Computed values

- tetragonal Cs2AuN3 (P4/mmm): r²SCAN+rVV10 enthalpy of formation -0.25 eV atom⁻¹